Compound	Space group	System	Theory	Remark	Result
a-SiO₂ surface at a coverage of 4.1 OH/nm²	-	band of the rock of CH3 bonded to Si (the highest in wavenumber of 3 such; 3 modes per cell) at the reacting site after the step O-H* + SiMe3(OEt) → O-SiMe3* + EtOH, in-plane cell area of 1.5 nm²	r2SCAN+rVV10	such values missed their lab check in r2SCAN+rVV10; one small patch, and a learned potential made the glass; the product may have lower forms	min. harmonic freq. in the band 861 1/cm; highest harmonic frequency in the band 870 1/cm
(0001)-cut slab of B4 (wurtzite, P63mc) AlN with 3 cationic layers and vacuum on both sides	-	2×2 surface unit cell (33 Å²) with 3 each of OH⁻ and H⁺ adsorbed on the positive and negative sides, respectively	r2SCAN+rVV10	not checked against measurements	mean d(M–O_3c) at the P⁺ surface 1.90 angstrom; avg. Bader charge of O (CN = 3, +P surface) -1.69 e
wurtzite GaN	P63mc	Ba on Ga's site, charge -1	HSE06 (partly with r2SCAN force constants) + T-matrix	not checked against measurements; the defect's scattering is probably a little low; a weak resonance can come from the cell's size; from a small supercell, whose images affect the defect strongly	resonant frequency of phonon–defect scattering 2.3 THz
interstitial carbon close to the interface of SiO₂ with the (112̄0) face of 4H-SiC	-	0.9 Å into the amorphous SiO2 from interface 1, bonded to 1 C + 1 O at charge +2, bonded to 1 O at charge -2, Fermi level at the VBM of 4H-SiC, against graphite	r2SCAN meta-GGA	one site in one model; includes a wider rearrangement of the stack; the defect moves or rebonds away from this site; not converged with the cell's size; its depth differs with its charge; not checked against measurements	ΔEf, charge state -1 4.25 eV; ΔEf, charge state -2 6.48 eV